Calculations on gaseous Ta(SiH3)Cl4⁺ (doublet, rearranged, cation of: tetrachloro(silyl)tantalum) with ωB97X-D3(BJ) yield an internuclear separation R(Ta–Si) of 3.887 Å and a minimum interatomic separation between Ta and Cl of 2.223 Å. Calculations on gaseous Ta(SiMe3)F4⁻ (doublet, anion of: tetrafluoro(trimethylsilyl)tantalum) with ωB97X-D3(BJ) yield an internuclear separation R(Ta–Si) of 2.581 Å, a shortest centre–ligand Ta–F bond distance of 1.947 Å, a longest center-to-ligand Ta–F distance of 1.958 Å, a min ∠F-Ta-F of 84 °, a largest F–Ta–F bond angle of 161 ° and a smallest angle subtended at tantalum by its fluorine and silicon neighbours of 87 °.